When a two-dimensional crystal of monoclinic CdI₄V (C2/m) (thickness 1 layer) is calculated with rVV10, the energy of formation is -0.77 eV/atom.